With HSE, we obtain for the (210) surface of rock-salt barium oxide (top layer BaO, then BaO, from the bulk band edges) an ionization potential (IP) of 3.71 eV. In experiments on BaO (Fm-3m), the ionisation energy is 5 eV (photoemission threshold). Calculations on the (10-1) surface of CoTi2O2(PO4)2 [#14] (top layer O, then O, O, a half-occupied layer of P, O, O and Ti, from the bulk band edges) with r²SCAN+U yield an ionization potential (IP) of 8.93 eV. With r²SCAN, we obtain for the (101) surface of BaLu2O4 [#62] (top layer Lu, then BaO, from the bulk band edges) an ionization potential (IP) of 4.03 eV. Calculations on the (100) surface of arsenic dioxide [#62] (top layer O (out of 3 O), then As, 2 O (out of 3 O) and As, from the bulk band edges) with HSE yield an ionization potential (IP) of 10.09 eV. With r²SCAN+U, we obtain for the (311) surface of Sr2MnZrO6 [#225] (top layer O (out of SrO3), then Mn, SrO3 and Zr, from the bulk band edges) an ionization potential (IP) of 6.17 eV. With HSE, we obtain for the (010) surface of BiCoO(AsO4) [#2] (top layer a half-occupied layer of O, then Co, from the bulk band edges) an ionization potential (IP) of 7.22 eV. Calculations on the (1-10) surface of Gd2Mo4O15 [#2] (top layer O, then Gd and O, from the bulk band edges) with r²SCAN yield an ionization potential (IP) of 7.00 eV. With r²SCAN+rVV10, we obtain for the (001) surface of BeCdSn2As4 [#121] (top layer a half-occupied layer of BeCd, then 2 As, from the bulk band edges) an ionization potential (IP) of 5.30 eV.